Calculated properties

Crystal	Space group	System	Theory	Remark	Result	experiment
1T-HfS₂	-	+1% biaxial strain in the (0001) plane	PET-OMat-S+D3(BJ) (machine-learned potential)	-	lowest optical phonon frequency at Γ (imaginary shown as negative) 141.9 cm^-1	-
BaMgOS	P6₃mc	-	PBEsol+U+D4	-	mean atomic volume 21.7 Å3/atom	-
K₃BiSe₄	Cmmm	-	GGA-PBEsol	-	mean atomic volume 30.4 Å3/atom	-
Al4P3Sb	R3m	-	GGA-PBEsol	without LO-TO splitting	maximum zone-center phonon frequency (no LO-TO splitting) 436 cm^-1	-
Ba₂Sr₂CaO₅	Cm	-	DFT-LDA	-	E_form -2.94 eV atom⁻¹	-
Cu₄SnSiS₆	Cm	-3.6% biaxial strain in the (001) plane	HSE	without LO-TO splitting	maximum zone-center phonon frequency (no LO-TO splitting) 573 cm^-1	-
YScB₄	Pmma	2 + 2 superlattice	GGA-PBEsol	-	ρ(300 K) 12.5 uOhm cm	-
famatinite Cu₃SbS₄	I-42m	-1% uniaxial strain along [100]	HSE	doubtful	calculated lowest direct band-gap energy E_dir 0.798 eV	unstrained Cu3SbS4 (famatinite, I-42m): band gap 0.74 eV (298 K)
InAl₂NP₂	P3m1	at 4 GPa	PBE0	-	calculated band gap 1.66 eV	-
MnFeCo₂Ni₆	Pm	-	AM05	-	net spin moment 1.21 μB per atom	-
Nd₂BiO₂	I4/mmm	-	SevenNet-0 (machine-learned potential)	-	lowest optical phonon frequency at Γ (imaginary shown as negative) 47.94 cm^-1	-
CdZn₅S₅Se	P3m1	-	PET-MAD-S 1.6 (machine-learned potential)	without LO-TO splitting	maximum zone-center phonon frequency (no LO-TO splitting) 348 cm^-1	-
Ti3Ta2NbW3Al3	Cmm2	-	HSE	-	electronic DOS in a window of about ±0.4 eV centered on the Fermi energy 0.391 states/eV per atom; mixing energy relative to TiNbWAl and TiTaWAl in the P4mm structure 0.133 meV per atom	-
AgBi₃S₆	P-1	-	r²SCAN	-	mean atomic volume 24.8 Å3/atom	-
BaP	P-62m	-	r²SCAN	-	mass per unit volume 4.163 g/cc; nearest-neighbor distance averaged over all atoms 2.757 angstrom; a-axis length 8.514 angstrom; unit-cell parameter c 6.416 angstrom; mean Ba-site bond distance (CN = 6) 3.302 angstrom	-
BaRu	P6₃/mmc	-	HSE	-	electronic DOS in a window of about ±0.2 eV centered on the Fermi energy 0.886 states/eV per atom; mean Fermi velocity ⟨v_F⟩ 5.157 10⁵ m/s	-